First-principles data

Q: What does DFT-r2SCAN give for Sr2AgGa2 (Amm2)?
A: The unscreened Drude plasma energy is 4.42 eV, the lowest of the three principal unscreened plasma energies is 2.87 eV, the lowest volume plasmon energy E_p is 10.79 eV, the plasmonic quality factor −ε_1/ε_2 at 633 nm is 0.68, the fraction of incident sunlight absorbed by an opaque specimen is 38 % and the luminous transmittance T_lum for a 10 nm thin film is 45 %.

Task: estimate the DFT-r2SCAN result for monoclinic GaAgCa (C2/m).
Answer: unscreened Drude plasma energy 4.09 eV, lowest of the three principal unscreened plasma energies 3.15 eV, lowest volume plasmon energy E_p 11.28 eV, plasmonic quality factor −ε_1/ε_2 at 633 nm 0.37, fraction of incident sunlight absorbed by an opaque specimen 37 % and luminous transmittance T_lum for a 10 nm thin film 28 %

Q: What does DFT-r2SCAN give for Rh4Zn2GaSi (P4/mmm)?
A: The unscreened Drude plasma energy is 4.88 eV, the lowest volume plasmon energy E_p is 19.92 eV, the fraction of incident sunlight absorbed by an opaque specimen is 47 %, the luminous transmittance T_lum for a 10 nm thin film is 25 %, the width of the hyperbolic region is 0.00 eV and the average imaginary part of the interband relative permittivity (800–2500 nm) is 18.

Task: estimate the DFT-r2SCAN result for orthorhombic AlZn2CaSi (Imm2).
Answer: unscreened Drude plasma energy 4.82 eV, lowest of the three principal unscreened plasma energies 2.89 eV, lowest volume plasmon energy E_p 13.74 eV, fraction of incident sunlight absorbed by an opaque specimen 46 %, luminous transmittance T_lum for a 10 nm thin film 20 % and width of the hyperbolic region 0.49 eV